Simulation summary

At the r2SCAN level, LiBa3IrO6 [C2/c] shows a Li rms displacement from equilibrium along a, ⟨u_a²⟩^(1/2), at 298 K of 0.155 Å, a b-axis RMS displacement of Li at 298 K of 0.146 Å, a root-mean-square displacement of lithium along the c axis at 298 K of 0.162 Å, a Ba rms displacement from equilibrium along a, ⟨u_a²⟩^(1/2), at 298 K of 0.086 Å, a b-axis RMS displacement of Ba at 298 K of 0.082 Å and a root-mean-square displacement of barium along the c axis at 298 K of 0.083 Å.
At the r2SCAN+U level, Zn2WO4 [C2/c] shows a mean onsite force constant of the zinc atoms of 104 N/m, a mean onsite force constant of the tungsten atoms of 781 N/m and a mean onsite force constant of the oxygen atoms of 247 N/m.
According to r2SCAN, BaB2S6 [Cmce] (at 600 K) has a phonon frequency at 50% of cumulative κ_lat (grain size 100 nm) of 69 cm^-1 and a phonon frequency at 90% of cumulative κ_lat (grain size 100 nm) of 298 cm^-1.
According to r2SCAN, CsSi(P2O7)F [P21] has a cesium phonon band centre of 58 cm^-1, a silicon phonon band centre of 513 cm^-1, a phosphorus phonon band centre of 658 cm^-1, an oxygen phonon band centre of 560 cm^-1 and a fluorine phonon band centre of 358 cm^-1.